GAM gives the ZrNbGa(100) surface [P4/nmm, no. 129] (3.8 Å film) (remark: doubtful: it includes the strain energy of another functional's geometry) a surface energy σ of 2.32 J/m2. WC predicts that Ca2CdAsSb [Cmc2_1, no. 36] (remark: doubtful: it includes the strain energy of another functional's geometry) has an E_f of -0.93 eV/atom. r2SCAN+D4 gives In on the Cd site (In_Cd) (site 5 of 6) in MgCd6Se3Te4 [R3m, no. 160] (1 in 18) a substitutional energy of 0.83 eV. HISS gives a sheet of HMnCl3 [P-1] (2 layers) (remark: not the ground state) a net spin moment of 1.00 Bohr magnetons per atom. r2SCAN+D3(BJ) gives SbAsP6 [Pm, no. 6] (remark: doubtful: it includes the strain energy of another functional's geometry) a mixing energy relative to AsP3 and SbP3 in the R3m structure of 5.020 meV per atom. r2SCAN+rVV10 predicts that a neutral missing Al atom (V_Al) in MoCuAl2 [Cmmm, no. 65] (32-atom cell, from the pure elements) has a ΔE_f of 2.80 eV. BEEF-vdW gives LaScNi4 [P6/mmm, no. 191] an E_f of -0.36 eV/atom. TM gives Mg on the Cr site (Mg_Cr) in KCrS2 (potassium chromium disulfide) [R3m, no. 160] (1 in 7) a net spin magnetization integrated over the cell of 17 Bohr magnetons and a largest single-site spin moment (m_max) of 2.891 Bohr magnetons.